DFT results

Compound	Symmetry	Theory	Calculated energy gap for one spin direction [eV]
KNaMnSe3	P-1	HSE06 hybrid DFT	3.01